DFT results

Q: What does r2SCAN+rVV10 give for tetragonal CsMnP [P4/nmm]?
A: The F_vib(50 K) is 29 meV atom⁻¹, the F_vib(100 K) is 23 meV atom⁻¹, the F_vib(200 K) is 1 meV atom⁻¹, the F_vib(298 K) is -32 meV atom⁻¹, the F_vib(600 K) is -176 meV atom⁻¹ and the F_vib(1000 K) is -427 meV atom⁻¹.